Calculated properties

With PBEsol ΔSCF on r2SCAN+rVV10 geometries, we obtain for an O atom (in HO2; bonded to O, and to Si of the surface) of the adsorbed product of the step NH2* + H2O2 → OOH* + NH3 on amorphous Si<sub>2</sub>N<sub>2</sub>O surface with NH<sub>2</sub>, OH and NH densities of 1.7, 3.4 and 3.4 nm⁻², respectively (at a coverage of 0.85/nm²) (remark: its lab check passed, but had no case like this; one small patch, and a learned potential made the glass; the surface is metastable, as it has a lower form; the product may have lower forms; less sure, as electrons probably drifted into a level that the hole pulls down) an O 1s core-level binding energy (CLBE, from the surface's pre-adsorption vacuum level, aligned to one measured peak) of 538.31 eV and an O 1s relative binding energy (substrate line set to zero) of 1.96 eV.
Calculations on a surface Mo atom (bonded to 10 Mo, and to O of the adsorbate; 0.1 Å above the adsorbate-free surface's top heavy atom; one of 2 alike) beside intact adsorbed HCHO on pristine molybdenum (110) substrate (at a coverage of 0.89/nm²) with PBEsol ΔSCF on r2SCAN+rVV10 geometries yield a Mo 3d5/2 core-level binding energy relative to E<sub>F</sub> (calibrated against one experimental peak) of 227.85 eV and a Mo 3d5/2 relative binding energy (substrate line set to zero) of -0.05 eV.